## TaFeCo [Imma]
r²SCAN, from the Fermi surface results
⟨ħω_p⟩: 3.69 eV

## NaCaVO4 [#63]
HSE06 results
theoretical band gap E_g: 5.32 eV

## BeThN2 [Pnma]
r2SCAN results
E_f: -1.36 eV/atom

## Sc2HfN3 [P-3m1], dilute O solute
r2SCAN results
heat of solution of oxygen on the nitrogen sublattice: -7.08 eV
ΔH_sol(O on N site) at saturation: -1.00 eV
ΔV per O-for-N substitution: -1.2 Å³

## Cd3SiO5 [#132], (111) face
r2SCAN results
remark: may be polar
specific surface energy: 0.85 J/m^2

## BaSnN2 [#166]
r2SCAN results
net magnetic moment μ: 0.00 μ_B/atom

## Pt17Te31 [P3m1]
r²SCAN+rVV10 results
crystal density: 10.32 g cm⁻³
decomposition energy (negative if stable): 22 meV/atom
cohesive energy (E_coh): 4.19 eV/atom
Fermi-level density of states: 0.34 per eV per atom

## ThHf2O6 [P-31m]
r2SCAN results
E_f: -3.82 eV/atom

## Cd5ZnO6 [#12]
HSE06 results
theoretical minimum direct band gap: 1.08 eV
crystal density: 8.02 g cm⁻³
decomposition energy (negative if stable): 48 meV/atom

## V3Co2B4 [#71], (121) face
r2SCAN results
E_vac − E_F: 4.79 eV

## Sr5CuO3(O2)3 [#10]
r²SCAN+U+rVV10 results
rigidity modulus: 43 GPa
E-modulus: 111 GPa

## La2Ta2O7Cl2 [#12]
r2SCAN results
rigidity modulus: 44 GPa
E-modulus: 113 GPa

## Hf2Re [#63]
r2SCAN results
bulk modulus K: 154 GPa

## orthorhombic IrSi, (010) face
r2SCAN results
specific surface energy: 2.04 J/m^2

## HfCoSi [#62], (201) face
r2SCAN results
E_vac − E_F: 4.01 eV

## Sm3SbO7 [#63]
HSE06 results
remark: 4f levels left out
theoretical minimum direct band gap: 4.86 eV
theoretical E_g (with SOC): 4.55 eV

## NaCdAlF6 [P6322]
r²SCAN+rVV10 results
net magnetic moment μ: 0.00 μ_B/atom

## Ba5Hf4NbN10 [#85]
r2SCAN results
cell volume per atom: 17.7 Å³/atom

## NaZr7Al6C10Bi2 [#164]
r2SCAN results
E_f: -0.64 eV/atom

## HgIn2GeN4 [#121]
r2SCAN results
E_f: 0.08 eV/atom

## CaMg15O16 [Cmmm]
r²SCAN, at 300 K with vibrations results
r2SCAN volume at 300 K including vibrational effects: 9.76 Å³/atom

## CuNiPtTe3 [#12], (001) face, treated as non-magnetic
r²SCAN+rVV10 results
specific surface energy: 0.26 J/m^2

## Eu2NiN [Cmcm]
r2SCAN results
crystal density: 8.18 g cm⁻³
decomposition energy (negative if stable): 121 meV/atom
cohesive energy (E_coh): 4.05 eV/atom
Fermi-level density of states: 1.68 per eV per atom

## Co3Ni2Pd [C2/m]
r2SCAN results
crystal density: 9.68 g cm⁻³
cohesive energy (E_coh): 4.57 eV/atom
Fermi-level density of states: 0.703 per eV per atom